formula	space group	case	method	remark	result	experiment
BaTeO4	I41/a	-	DFT-PBE	doubtful	direction-averaged hole mass mh (harmonic mean) 3.241 m_e	-
InGaP2	P3m1	(11-20) surface, 8.0 Å film	MACE-MPA-0+D3(BJ) (machine-learned potential)	-	surface formation energy 0.75 J m⁻²	-
GaInO3	R-3	(0001) surface plane, 4.8-Å-thick slab	DFT-PBE	-	average distance from each atom to its closest neighbor 2.015 angstrom; vertical distance between the film's topmost and bottommost nuclei 3.094 angstrom; shortest interatomic distance 2.015 angstrom	-
rock-salt HfC	Fm-3m	(110) surface, 9.7 Å film	DFT (LDA)	-	surface formation energy 4.09 J m⁻²	HfC (phase not stated): mean surface energy = 1.825 J/m² (1773 K, multiphase equilibrium)
RbCsSe	P4/nmm	(100) surface plane, 11.5-Å-thick slab	PW91	-	electron affinity 0.84 eV	-
WMoS4	P-6m2	-	GFN1-xTB (tight binding)	doubtful: it relaxed to a cell whose proportions differ from the given one's by over 8%	cell volume per atom 17.3 Å^3/atom	-
rhombohedral Bi	R-3m	(11-20) surface plane, 13.6-Å-thick slab	DFT-PBEsol	-	work function φ 4.03 eV	Bi (A7, R-3m): work function = 4.36 eV (photoelectric)
CoLaSi	P4/nmm	(100) surface plane, 8.0-Å-thick slab	DFT-PBEsol	-	DOS within ~0.2 eV of EF 0.570 states/eV per atom	-
TaLuO4	C2/m	-	SevenNet-0 (machine-learned potential)	-	modulus of rigidity (Hill average) 45.88 GPa; VRH Young's modulus 125.0 GPa; Poisson's ratio from the Hill-averaged bulk and shear moduli 0.362; vL (polycrystal) 5.229 km s⁻¹; polycrystalline shear wave velocity 2.430 km s⁻¹; elastic Debye temperature θD 330.7 K	-
OsIrLi2O6	R-3	Ir_Os×, supercell size: 40 atoms	DFT-PBE	-	mean outward displacement of first-shell atoms from the defect site 0.038 angstrom; maximum atomic displacement in the host lattice 0.110 angstrom	-
GeSb2Se2Te2	-	sheet	hybrid DFT (HSE06)	doubtful	electron affinity 5.59 eV	-
BiIn2Ag3O6	C2/m	(010) surface plane, 15.3-Å-thick slab	DFT (r2SCAN)	-	electron affinity 3.33 eV	-